Simulation summary

Calculations on N_i in wurtzite aluminium nitride (charge -2, spin 1/2, about Cs symmetry, nucleus: N with 4 Al at 1.88 to 1.91 Å, 5.12 Å from the atom with the most spin) with DFT-HSE06 (remark: this charge is never the stable one) yield a principal ¹⁴N hyperfine value (smallest in size) of 3.89 MHz, a principal ¹⁴N hyperfine value (middle in size) of 3.92 MHz, a principal ¹⁴N hyperfine value (largest in size) of 6.63 MHz and a core-polarization part of the isotropic ¹⁴N hyperfine coupling of -0.72 MHz.
With DFT-HSE06, we obtain for C_i in β-trisilicon tetranitride (P63/m, #176) (charge 0, spin 1, about Cs symmetry, nucleus: N with 3 Si at 1.72 to 1.74 Å, 4.03 Å from the atom with the most spin, mean of 2 alike) a principal ¹⁴N hyperfine value (smallest in size) of 0.73 MHz, a principal ¹⁴N hyperfine value (middle in size) of 0.78 MHz, a principal ¹⁴N hyperfine value (largest in size) of 2.08 MHz and a core-polarization part of the isotropic ¹⁴N hyperfine coupling of -0.34 MHz.
With DFT-HSE06, we obtain for P_N in wurtzite gallium mononitride (charge +1, spin 1/2, about C1 symmetry, nucleus: N with 4 Ga at 1.92 to 1.97 Å, 3.22 Å from the atom with the most spin) a principal ¹⁴N hyperfine value (smallest in size) of 0.86 MHz, a principal ¹⁴N hyperfine value (middle in size) of 0.91 MHz, a principal ¹⁴N hyperfine value (largest in size) of 17.2 MHz and a core-polarization part of the isotropic ¹⁴N hyperfine coupling of -5.55 MHz.